Calculations on the point defect Sb_{Se} (next to 3 W) in WSnSe4 (P-6m2) (25% Sb) with rev-vdW-DF2 (remark: doubtful) yield a volumetric strain based on volume per atom of 1.228 %.

With r2SCAN, we obtain for the point defect Zn_{Cu} (site 2 of 3) in eta2-AlCu (C2/m) (20% Zn) (remark: doubtful: two programs disagree under PBEsol) a volumetric strain based on volume per atom of 2.821 %.